Calculated properties

Task: estimate the DD-RSH-CAM result for interstitial As in HfSiO4 (I41/amd).
Answer: nearest-neighbour distance dNN of As (neighbour: O), charge +5 1.63 Å, nearest-neighbour distance dNN of As (neighbour: O), charge +3 1.71 Å, nearest-neighbour distance dNN of As (neighbour: O), charge +1 1.93 Å, nearest-neighbour distance dNN of As (neighbour: O), charge -1 1.98 Å, nearest-neighbour distance dNN of As (neighbour: Si), charge -3 2.20 Å and nearest-neighbour distance dNN of As (neighbour: Si), charge -5 2.16 Å